MS2 gives the ZrSnSe$_4$ (110) surface (Imma) (10.9 Å slab) (remark: doubtful: it includes the strain energy of another functional's geometry) a surface energy of 0.28 J m⁻².
PET-MAD-S 1.6 (machine-learned potential) predicts that the fluorite-type PtGa$_2$ (110) surface (10.5 Å slab) has a surface energy of 1.07 J m⁻².
GGA-PBE gives the GaSb (100) surface (I-4m2) (8.3 Å slab) a surface energy of 0.35 J m⁻².
WC predicts that the α-Fe (001) surface (9.8 Å slab) (remark: doubtful: it includes the strain energy of another functional's geometry) has a surface energy of 3.01 J m⁻². In experiments on Fe (bcc, Im-3m), the mean surface energy is 2.1 J/m².
non-SCC DFTB (tight binding) predicts that the SiC (11-20) surface (R-3m) (4.6 Å slab) has a surface energy of 2.62 J m⁻². Experiment gives SiC (phase not stated) a mean surface energy of 2.8 J/m² (ceramic).
r²SCAN gives the (001) surface of Ni3Cd2Sn2 (C2/m) (14.7 Å film) (remark: doubtful: it includes the strain energy of another functional's geometry) a surface energy of 0.98 J m⁻².
GGA-PBE predicts that the orthorhombic Ti$_3$Sn (001) surface (9.5 Å slab) has a surface energy of 1.55 J m⁻².
r²SCAN gives the Si$_2$SnGe (110) surface (P4/mmm) (5.4 Å slab) (remark: doubtful: it includes the strain energy of another functional's geometry) a surface energy of 0.36 J m⁻².